First-principles data

Si2N2O/Si(001), Si dangling bond (backed by three Si, a centre of the Pb family) near the interface, 0.8 Å into the Si from interface 1, total charge 0, reaction: Si-H + H2O → Si-OH + H2; HSE06 (remark: one path at one site in one model; the bonds that change differ from those named; not checked against measurements); reactant-state energy measured from the neutral passivated site and a gas-phase H2O molecule at infinite separation 0.20 eV; transition-state energy relative to the isolated neutral passivated site and gas-phase H2O 2.30 eV; relative energy of the final state (zero = neutral passivated site alone + H2O gas) 0.10 eV
wurtzite AlN, H_{i}–H_{i} center, charge -1, spin 1/2, about C3v symmetry, nucleus: Al with 4 N at 1.87 to 1.90 Å, 3.67 Å from the atom with the most spin, mean of 3 alike; PBEsol on HSE06 geometries (remark: this charge is never the stable one; the isotropic part lacks core polarization); isotropic hyperfine parameter a for ²⁷Al 4.91 MHz; b(²⁷Al) = (A_∥ − A_iso)/2 0.43 MHz
gaseous CrOF3⁻, anion of: trifluorooxochromium; ωB97M-V//ωB97X-D3(BJ); spin multiplicity of the ground state 3
graphene under 3% of biaxial tension; r2SCAN+rVV10; work function 4.5 eV
fluorite cerium(IV) oxide, germanium replacing cerium; r2SCAN; number of unpaired electrons in the +4 charge state 0.0; number of unpaired electrons in the +3 charge state 1; number of unpaired electrons in the +2 charge state 0.0; number of unpaired electrons in the 0 charge state 0.0; Ge site-projected magnetic moment inside the PAW augmentation sphere, defect charge +3 -0.01 μB
amorphous InGaZnO4 with a low mass density of 5.53 g cm⁻³, In atom (bonded to 5 O; to 6 O without the defect; 2.58 Å from the defect) at an O vacancy holding one H (charge -1; as H on metal; the missing O was bonded to 2 In, 1 Ga and 1 Zn; nearest metals Zn at 1.9 Å, Ga at 2.0 Å, In at 2.6 Å, In at 2.8 Å and Ga at 3.2 Å); r2SCAN (remark: not checked against measurements; a learned potential made the glass; metals trap two of the electrons, and in HSE06 such forms are almost never as stable as charge +1; without the cell's charged background, about 0.2 eV higher per unit of positive charge; with the core hole its sign may differ); initial-state indium 1s core-electron binding energy minus its mean value in the film without defects 0.41 eV; ΔE_B(In 1s, initial state) with respect to the same site in the defect-free cell 0.23 eV
an isolated pair of neutral Au and Bi atoms, lowest electronic state found, relative to the separate atoms; scalar-relativistic ωB97M-V (remark: not checked against measurements); two-body interaction energy at 0.45 Å separation 8436.3 eV; two-body interaction energy at 0.5 Å separation 5897.3 eV; two-body interaction energy at 0.6 Å separation 3139.2 eV; two-body interaction energy at 0.7 Å separation 1794.1 eV; two-body interaction energy at 0.8 Å separation 1064.6 eV; two-body interaction energy at 0.9 Å separation 653.0 eV
aqueous [Ga(C2H7NO)(OH)(H2O)3]²⁺ ion, octahedral, singlet, ligand bound by 1 alcohol OH and 1 amine N, protonated at coordinated alcohol O; ligand, in any protonation state: ethanolamine; ωB97M-V/SMD//B3LYP-D4 with no outer waters; Ga-N(amine) bond order (Wiberg) 0.44; Wiberg bond order from Ga to the ligand's alcohol OH 0.33; bond order between gallium and coordinated OH⁻ from Wiberg analysis 0.69; lowest Wiberg index between gallium and an aqua ligand 0.35; largest Ga–water Wiberg bond order 0.36
Si-H scission by HF2⁻ (aq., Si(GeH3)3-H cluster for SiGe), extra explicit waters: 3, etchant: 1 M, mechanism: associative; ωB97M-V/SMD//B3LYP-D4 (remark: this method missed its lab check); gas-phase electronic term ΔE‡_gas of the Gibbs energy of activation at 25 °C -29.6 kJ mol⁻¹; implicit solvation contribution to the free energy barrier at 25 °C 64.8 kJ mol⁻¹; ZPE correction to the activation free energy at 25 °C 0.0 kJ mol⁻¹; thermal enthalpy term in the activation free energy at 25 °C 2.2 kJ mol⁻¹; entropic contribution (−TΔS‡) to the Gibbs free energy of activation at 25 °C 52.5 kJ mol⁻¹
clean Mo(110) surface, reaction C2H5S* + H2 → EtSH + H* at a full inhibitor layer of ethanethiol (bound by EtSH → C2H5S* + ½ H2; 5.9 per nm²), 1.54 nm² periodic slab, gas held at 10 Pa; transition-state theory on optB88-vdW//r2SCAN+rVV10 (remark: r2SCAN+rVV10 missed its lab check on layers' densities and losses; a higher saddle may lie on the way; an unconfirmed saddle; the loss may only thin the layer; with estimated vibrations); base-10 logarithm of the per-site net rate in s⁻¹ at 150 °C, assuming no competing reactions -11.5; base-10 logarithm of the per-site net rate in s⁻¹ at 250 °C, assuming no competing reactions -7.9; base-10 logarithm of the per-site net rate in s⁻¹ at 350 °C, assuming no competing reactions -5.6; base-10 logarithm of the per-site net rate in s⁻¹ at 450 °C, assuming no competing reactions -4.1
freestanding 1T-HfS2 monolayer with one Ni adatom; r2SCAN+rVV10 (remark: such values missed their lab check); transition level ε(+2/+1) measured from the VBM -0.21 eV; transition level ε(+2/+1) measured down from the CBM 1.84 eV; position of the +2/+1 defect transition level relative to E_vac -6.92 eV; transition level ε(+1/0) measured from the VBM 0.45 eV; transition level ε(+1/0) measured down from the CBM 1.18 eV; position of the +1/0 defect transition level relative to E_vac -6.26 eV
Be-Ti co-doped wurtzite GaN with 8.33% Be and 8.33% Ti on the cation sites, zero stress, one Ga40Be4Ti4N48 special quasirandom structure (SQS), single-domain; r2SCAN (remark: the same calculation in r2SCAN+rVV10 missed its lab check); piezoelectric modulus d33 2.6 pm/V; piezoelectric modulus d31 -1.2 pm/V; piezoelectric modulus d15 -2.0 pm/V; substrate-clamped piezoelectric response d33,f along c 1.92 pm/V
polar orthorhombic (Pca21) Hf0.5Zr0.5O2 with Sc on 6.25% of the cation sites and compensating vacancies on 1.56% of the O sites, (001) film at +3% biaxial strain, one quasi-random Hf15Zr15Sc2O63 cell, single domain, axis 1 the long one and 3 along the polarization as counted from fluorite; r2SCAN+rVV10 (remark: not checked against measurements); d33,f (clamped film, out-of-plane) -6.82 pm/V
bare monoclinic HfO2(-111), ordered monolayer of the amine C4H11N (R-NH2 → RNH2*, R = butyl), 2.29 molecules per nm², 1 per cell; rev-vdW-DF2 (remark: this kind of calculation missed its lab check); monolayer thickness (top atom of the uncoated surface to top atom of the molecules, excluding H) 3.0 angstrom
cubic BAs in F-43m, interstitial F, charge -1; HSE06; isotropic on-site force constant of F 9.3 eV/Å²
wurtzite GaN, Va_{Ga}, spin state with total moment 3 μB for defect charge 0 and 2 μB for defect charge -1; HISS + one-dimensional multiphonon theory with HSE06 coupling (remark: the spin is unsure; from an extrapolated curve; other routes probably dominate; such values missed their lab check badly, and real capture can be far faster); direct multiphonon-emission cross section for conduction-band electron capture at room temperature, q = 0 1.9e-24 cm²; direct nonradiative multiphonon hole capture cross section at room temperature, initial charge state -1 2.2e-19 cm²
clean Ir(111) surface, surface Ir atom (bonded to 9 Ir, and to Co of the adsorbate; level with the adsorbate-free surface's top heavy atom) beside the adsorbed product of the step CoCp(CO)2 → Co(C5H5)(CO)* + CO*, adsorption density 0.98 nm⁻²; PBEsol ΔSCF on r2SCAN+rVV10 geometries (remark: its lab check passed, but had no case like this; the product may have lower forms); Ir 4f7/2 core-level binding energy (CLBE, Fermi-level reference, aligned to one measured peak) 60.55 eV; Ir 4f7/2 binding energy shift relative to the substrate peak -0.26 eV
H_i defect in amorphous In-Ga oxide, cation ratio In:Ga = 3:1, q = +1, O–H group with O–In = 2.20, 2.27, 2.37 Å and H···O = 2.23 Å to the next O; r2SCAN (remark: a learned potential made the glass; this method's wavenumbers just missed their lab check); harmonic O–H bond-stretching wavenumber 3542 cm^-1; oxygen–hydrogen bond length 0.977 angstrom; H Bader charge 0.59 e
cubic Ru in Fm-3m, #225, slip by 1/6[11-2] on the (111) plane; r2SCAN; Burgers vector magnitude of the slip 1.546 angstrom
SnO2:Ge (P42/mnm, 4.17% of the Sn sublattice, [Ge] = 1.1×10²¹ cm⁻³), periodic array of neutral dopants, at the undoped r2SCAN lattice, site symmetry mmm; r2SCAN (remark: not checked against measurements); mean radius R_1 of the first coordination shell of Ge 1.943 angstrom; smallest interatomic separation between Ge and its nearest neighbors (NN) 1.939 angstrom; largest distance from Ge to a nearest neighbor 1.950 angstrom; Ge displacement from the substitutional site 0.00 angstrom; mean undoped-host bond length at the substitution site 2.064 angstrom
anatase TiO2 in I4_1/amd, #141, Fe_{Ti}, charge -2, spin 2, about D2d symmetry, nucleus: O with 2 Ti at 1.83 to 1.91 Å and 1 Fe at 2.04 Å, 2.04 Å from the atom with the most spin, mean of 4 alike; r2SCAN on HSE06 geometries; ¹⁷O nuclear quadrupole coupling e²Qq/h -0.99 MHz; Voronoi spin population of the atom 0.064 electrons
4H-SiC, P_{Si}–F_{C} center, energetically preferred configuration in each charge state; r2SCAN (remark: not checked against measurements); trace of the relaxation volume tensor for q = +2, E_F at the VBM 4.3 Å3; relaxation volume at charge +2, Fermi level at the bottom of the conduction band 5.0 Å3; change in formation energy per unit tensile biaxial strain in the (001) plane for charge state +2 with the Fermi level at the valence band maximum -197 meV/%; strain derivative of the defect formation energy for uniaxial stress along [100] (tensile strain positive), charge state +2, E_F at the VBM, minimum over defect orientations -138 meV/%; upper limit over orientations of the formation energy vs. tensile strain slope, uniaxial stress along [100], charge +2, Fermi energy at the valence band edge -48 meV/%
Si-I, Ta_{i}, charge 0, spin 1/2, about C3v symmetry, nucleus: Si with 4 Si at 2.35 to 2.36 Å, 6.09 Å from the atom with the most spin, mean of 6 alike; r2SCAN on HSE06 geometries (remark: sensitive to the k-mesh); Voronoi spin population of the atom 0.006 electrons
bare Cu(111) versus methylated amorphous SiO2 (a model of SiOCH), with 2.8 Si-CH3 and 1.4 OH per nm², initial uptake of (2,4-dimethylpentadienyl)(ethylcyclopentadienyl)ruthenium after the inhibitor (dimethylamino)trimethylsilane (100 Pa; a layer with a one-molecule gap in each cell wherever it stays, which leaves SiOCH with none), precursor at 10 Pa; transition-state theory on optB88-vdW//r2SCAN+rVV10 (no better than guessing on published processes) (remark: r2SCAN+rVV10 missed its lab check on sticking probabilities; first steps on ideal surfaces, not a film's selectivity; one patch of a glass that a learned potential made; the slab may have a lower form; this approach missed its lab check on selectivity; uptake on Cu(111) may be too high; uptake on SiOCH may be too low); log10[uptake rate on Cu(111) / uptake rate on SiOCH] at 250 °C 2.1; log10[uptake rate on Cu(111) / uptake rate on SiOCH] at 350 °C 1.4
Ga-Y co-doped wurtzite AlN with 12.5% Ga and 12.5% Y on the cation sites, relaxed lattice parameters and positions (zero stress), one Al36Ga6Y6N48 SQS, no configurational averaging; HSE06 (remark: this method missed its lab check); calculated bandgap (counting any defect levels) 4.5 eV
cubic Al3Sc in Pm-3m, #221, isolated 1.02 nm thick (100) slab, 5 atomic layers, Al-terminated on both sides, ordered N adlayer of 6 atoms/nm² on the top surface, T = 300 K, transport along [011]; PBEsol on rescaled r2SCAN geometries (remark: not checked against measurements); ballistic conductance per width G/W at -0.2 eV relative to the Fermi level 7.02 G₀/nm; ballistic conductance per width G/W at -0.1 eV relative to the Fermi level 6.65 G₀/nm; ballistic conductance per width G/W at +0.1 eV relative to the Fermi level 5.06 G₀/nm; ballistic conductance per width G/W at +0.2 eV relative to the Fermi level 4.87 G₀/nm
a-Ga2O3, Ga atom (neighbours O at 1.87, 1.87 and 1.92 Å; H at 1.56 Å; nearest metal Ga at 2.85 Å; 1.56 Å from the defect) at an O vacancy holding one H (charge -1; as H on metal; the missing O was bonded to 3 Ga; nearest metals Ga at 1.5 Å, Ga at 1.7 Å, Ga at 2.2 Å, Ga at 2.9 Å and Ga at 3.4 Å); LAK ΔSCF on r2SCAN geometries (remark: not checked against measurements; a learned potential made the glass; metals trap two of the electrons, and in HSE06 such forms are almost never as stable as charge +1; includes a lasting rearrangement of the glass; without the cell's charged background, about 0.2 eV higher per unit of positive charge); Ga 2p XPS binding energy shift vs. the mean over Ga atoms in the defect-free film -0.39 eV
MnP-type NiSi in Pnma, #62, interstitial He diffusion, path: the lowest for long-range travel along one line; RPBE (remark: not checked against measurements); migration barrier 0.86 eV; migration volume (positive if pressure raises the barrier) 4.6 Å3; ∂E_m/∂ε_biax in the (001) plane, tensile strain positive -19 meV/%; change in migration barrier per unit tensile strain, uniaxial stress along [100] -22 meV/%
corundum (Al2O3), Va_{Al}–Si_{Al} center, charge +1, spin 3/2, about C3 symmetry, nucleus: Al with 6 O at 1.84 to 1.99 Å, 1.87 Å from the atom with the most spin, mean of 3 alike; r2SCAN on HSE06 geometries (remark: the ground state is unsure; the isotropic part lacks core polarization); isotropic hyperfine parameter a for ²⁷Al -6.50 MHz; b(²⁷Al) = (A_∥ − A_iso)/2 0.35 MHz
amorphous In-Ga-Zn-O (In:Ga:Zn = 2:1:1), O atom (bonded to 2 In and 2 Ga; 2.81 Å from the defect) at an O vacancy holding one H (charge +1; as H on metal; the missing O was bonded to 2 Ga and 1 Zn; nearest metals Ga at 1.8 Å, Zn at 1.9 Å, Ga at 2.6 Å, Ga at 2.7 Å and Ga at 3.7 Å); HSE06 on r2SCAN geometries (remark: such values missed their lab check; a learned potential made the glass); ¹⁷O quadrupole coupling constant (C_Q) -2.74 MHz
a-In2O3, O atom (of a hydroxyl; neighbours In at 2.14 Å (which has 6 O), In at 2.17 Å (6 O), In at 2.20 Å (5 O); H at 1.044 Å; 1.04 Å from the defect) at interstitial H (charge +1; as a hydroxyl; nearest metals In at 2.5 Å, In at 2.6 Å, In at 2.7 Å, In at 2.7 Å and In at 2.7 Å), broadening = 1 eV, energy calibrated to expt. ZnO peak; r2SCAN with half a core hole (remark: not checked against measurements; a learned potential made the glass); O K-edge absorption cross section at the 1st of 3 peaks 0.65 Mb; maximum cross-section σ_max of O K-edge absorption peak 2 of 3 0.67 Mb; oxygen K-edge X-ray absorption cross section at peak 3 of 3 1.83 Mb
Si-Si bond cleavage by aqueous HF2⁻ at SiH2-SiH2 in the SiH2(SiH2)4 ring cluster model of amorphous silicon, extra explicit waters: 3, etchant: 1 M, mechanism: associative; LC-ωPBE-D3(BJ)/SMD//B3LYP-D4 (remark: this method missed its lab check; the change with temperature is unreliable; rough, as its top isn't a saddle); base-10 logarithm of the per-bond Eyring rate in s⁻¹ at 80 °C and an etchant concentration of 1 mol L⁻¹ -4.1